Calculated properties

When a Ga atom (in C2H6Ga; bonded to 2 C, and to Si of the surface) of reacted GaMe3 (split into C2H6Ga (on Si) and CH3 (on Si)) on bare Si(100) in the p(2×2) buckled-dimer reconstruction (areal coverage of 0.85 per square nanometer) is calculated with r2SCAN on r2SCAN+rVV10 geometries (remark: other products may be lower), the ground-state q$_{Bader}$(Ga) is 0.94 e, the QTAIM charge of Ga in the presence of the core hole, including the hole's charge is 0.86 e and the number of electrons gained by the adsorbate on core-hole formation from Bader analysis, which overestimates the charge transfer is 0.73.
When N on O's site next to N on O's site in β-Ga2O3 (C2/m) (charge +2, on the O site with 3 Ga at 1.84 to 1.94 Å, atom: Ga with 3 O at 1.81 to 1.84 Å and 1 N at 1.99 Å, 2.0 Å from the defect) is calculated with DFT-r2SCAN, the Ga Bader charge q (ground state) is 1.84 e and the Ga Bader charge variation ΔQ with respect to the perfect lattice is -0.07 e.